DFT results

Task: estimate the B2GP-PLYP-D3(BJ)//ωB97X-D3(BJ) result for the gas-phase ion-pair formation e⁻ + SiMe2(OtBu) → SiMe2⁻ + OtBu⁺ (rearranged) + e⁻ (remark: not checked against measurements).
Answer: minimum energy thermochemically required for the reaction at 0 K 9.31 eV

Q: What does r2SCAN give for substitutional Na on the Mg site adjacent to a missing Mg atom in rocksalt MgO (in its lowest form at each charge) (remark: not checked against measurements)?
A: The Ω_rel at q = 0 is 5.7 Å3.

Task: estimate the ωB97M-V//ωB97X-D3(BJ) result for the gas-phase dissociation Zr(MeCp)2(OMe)⁻ → Zr(MeCp)(OMe) + MeCp⁻ (remark: not checked against measurements; more diffuse functions might bind the anion more).
Answer: 0 K dissociation energy 2.97 eV

Task: estimate the ωB97M-V//ωB97X-D3(BJ) result for the gas-phase dissociation BMeBr → BMe + Br (remark: not checked against measurements).
Answer: energy required to break the bond at T = 0 K 3.12 eV

Q: What does r2SCAN on r2SCAN+rVV10 geometries give for a free-standing wurtzite (P6_3mc) AlN(112̄0) slab with 10 cation layers (with 4 H2O taken up on each face per 27 Å² cell) (remark: not checked against measurements; some molecules are loosely bound and turn easily; sensitive to the arrangement of H)?
A: The absolute vacuum-level difference between the two surfaces is 0.00 eV.

Task: estimate the transition-state theory on optB88-vdW//r2SCAN+rVV10 result for butylphosphonic acid adsorbed on Cu₂O(100) with 5.6 bridging OH per 100 Å² (model for the native oxide on copper) (1.43 nm² cell, gas at 10 Pa) (remark: not checked against measurements).
Answer: log10 of the equilibrium fractional coverage by the intact molecule at 250 °C, ignoring reactions -1.8

Q: What does r2SCAN+rVV10 give for Si(110) terminated with 1 ML H (one per top Si atom) and loaded with 0.8 HF/nm² (1.25 nm² cell) (remark: a rebuilt layer, which a real surface needn't reach; from a provisional projection)?
A: The mean ICOHP of the intact Si–Si back bonds before modification, for surface Si bonded to 1 F of the added atoms is -5.58 eV and the average back-bond ICOHP to Si after surface modification (unbroken bonds, surface Si with 1 added F) is -5.59 eV.

Q: What does ωB97M-V with measured sublimation enthalpies give for the reaction NiCl2(g) → Ni(s) + Cl2(g) (remark: this method missed its lab check)?
A: The change in enthalpy on reaction, ΔH, at 298 K is 0.69 eV.

Task: estimate the rev-vdW-DF2//r2SCAN+rVV10 result for the etch step *ReF4 + *F → ReF5(g) (the Re is an adatom, and takes F from the terrace) on Re(0001) with 1.0 F per nm² on its terrace (1.05 nm² cell) (remark: not checked against measurements).
Answer: reaction energy to the adsorbed products, before desorption 0.56 eV and ΔE_reaction (product adsorbed, most stable form found) 0.24 eV

Q: What does ωB97M-V//ωB97X-D3(BJ) give for gaseous RuCl2(OH) (name: dichloro(hydroxo)ruthenium) (remark: not checked against measurements)?
A: The vertical detachment energy (VDE) of the anion is 3.77 eV.

Task: estimate the scalar-relativistic MP2 result for a pair of neutral Li and Zr atoms in vacuum (lowest electronic state found, head-on collision, by centre-of-mass energy) (remark: not checked against measurements).
Answer: closest-approach distance at 1 eV 1.930 Å, closest-approach distance at 3 eV 1.596 Å, closest-approach distance at 10 eV 1.267 Å, closest-approach distance at 30 eV 1.002 Å, closest-approach distance at 100 eV 0.719 Å and closest-approach distance at 300 eV 0.500 Å

Task: estimate the DD-PBE0 result for a-InGaZnO (In:Ga:Zn = 5:1:3) with one O atom replaced by F (at an O site originally bonded to Zn at 1.90 Å, Zn at 2.10 Å, In at 2.11 Å, In at 2.15 Å) (remark: a learned potential made the glass; not checked against measurements; one site in one model).
Answer: Ec − ε(+/−) -1.08 eV

Task: estimate the r2SCAN+rVV10 result for a substrate-free HfO₂ film 6 cation layers thick, cut parallel to the (100) plane of the non-polar Pbcn crystal (indexed on a 4.9 × 5.7 × 5.2 Å cell, bare) (remark: the same calculation in HSE06 missed its lab check; the k-mesh can miss a band edge).
Answer: average bulk-referenced IP of the two surfaces 8.14 eV

Q: What does RPBE//rev-vdW-DF2 give for the reaction Cu(hfac)(vtms)* → Cu(hfac)* + vtms* on Al-terminated θ-CuAl2(001) (hfac: hexafluoroacetylacetonate, vtms: vinyltrimethylsilane, SiC5H12) (remark: it probably has a faster way to split; only an estimate, as no saddle converged)?
A: The reaction barrier measured from the adsorbed reactant is 0.96 eV and the TS energy vs. gas-phase reactant is -0.28 eV.

Task: estimate the HSE06 on r2SCAN geometries result for an In atom (bonded to 5 O; 3.83 Å from the defect) at interstitial H (charge +1; as a hydroxyl; nearest metals In at 2.5 Å, In at 2.7 Å, In at 2.8 Å, Zn at 2.8 Å and In at 2.9 Å) in amorphous oxide with a metal composition of In:Ga:Zn = 2:1:2 (remark: such values missed their lab check, which had only other elements; a learned potential made the glass; includes a lasting rearrangement of the glass).
Answer: C_Q(¹¹⁵In) -81 MHz

Q: What does ωB97M-V//ωB97X-D3(BJ) give for gaseous Rh(CO)(NO) (name: carbonyl(nitrosyl)rhodium)?
A: The Rh 4d AO contribution to the ionized MO (vertical ionization) is 76 %, the Rh 5s AO contribution to the ionized MO (vertical ionization) is 11 % and the rms radius of the orbital vacated by ionization without geometry relaxation is 1.3 Å.

Task: estimate the rev-vdW-DF2 result for the elementary step Al(CH₃)Br₂* + * → Al(CH₃)Br* + Br* on Al₃Ti(110) with Al termination (remark: this method missed its lab check).
Answer: reaction barrier measured from the adsorbed reactant 0.13 eV and TS energy vs. gas-phase reactant -1.74 eV

Q: What does HSE06 give for nitrogen atom replacing tellurium in a free-standing 2H-MoTe₂ monolayer (remark: such sites, shapes and spins missed their lab check)?
A: The net spin polarization N_↑ − N_↓ in the +1 charge state is 0.0 Bohr magnetons, the d(N–Mo) to the nearest neighbour at q = +1 is 1.96 Å, the Bader charge of the N atom in charge state +1 is -1.20 e, the net spin polarization N_↑ − N_↓ in the 0 charge state is 1 Bohr magnetons, the d(N–Mo) to the nearest neighbour at q = 0 is 1.98 Å and the Bader charge of the N atom in charge state 0 is -1.21 e.

Q: What does BEEF-vdW on rescaled rev-vdW-DF2 geometries give for Si/Ti-terminated C54-TiSi₂(131) with one Ti atom at 4.6 Å depth replaced by W (axes a < b < c) (remark: the same calculation in rev-vdW-DF2 missed its lab check on pure metals)?
A: The W_Ti defect formation energy with chemical potentials from solid W and solid Ti is 0.54 eV.

Q: What does HSE06 on r2SCAN geometries give for an O atom (bonded to 1 In and 3 Zn; 2.64 Å from the defect) at an O vacancy holding two H (charge +2; as one H on metal and a hydroxyl; the missing O was bonded to 2 Ga and 1 Zn; nearest metals Ga at 2.0 Å, Zn at 2.1 Å, Ga at 2.5 Å, Ga at 3.1 Å and In at 3.4 Å) in InGaZnO₄ in the amorphous state (remark: such values missed their lab check; a learned potential made the glass)?
A: The nuclear quadrupole coupling constant C_Q of ¹⁷O is -3.01 MHz.

Task: estimate the B3LYP-D4/C-PCM result for the intermediate in the aqueous cleavage of the Si-Si bond of Si(SiH3)2(OH)-SiH3 (a cluster model of silicon) by water (3 further explicit waters, in pure water, associative path; at this point: adduct).
Answer: r(Si–Si_leaving) 2.360 Å

Task: estimate the r2SCAN result for substitutional Cl on the O site in cubic TiSrO₃.
Answer: chlorine Bader net charge at a total defect charge of +1 -0.73 e

Task: estimate the rev-vdW-DF2 result for SiCl₂N(CH₃)₂* → N(CH₃)₂* + SiCl₂* over the Si-terminated (011) facet of IrSi (b < a < c).
Answer: stretched N-Si bond length in the TS geometry (bond breaking) 2.75 Å, magnitude of the imaginary vibrational wavenumber at the saddle point, slab kept rigid 88 cm⁻¹, Bader charge on the adsorbate in the transition state (net) -0.17 e and zero-point energy contribution to the forward activation barrier -0.06 eV

Q: What does transition-state theory on optB88-vdW//r2SCAN+rVV10 give for the reaction Ru(dmbd)(CO)3 → Ru(dmbd)(CO)2* + CO* (Ru(dmbd)(CO)3 = tricarbonyl(2,3-dimethylbutadiene)ruthenium) at a full inhibitor layer of acetylacetone (enol) (bound by Hacac → C5H7O2* + ½ H2; 3.4 per nm²), less one molecule per cell, on bare TiN(100) (1.78 nm² cell, gas at 10 Pa) (remark: not checked against measurements; with estimated vibrations)?
A: The base-10 logarithm of the reverse rate coefficient in s⁻¹ at 250 °C is 3.8.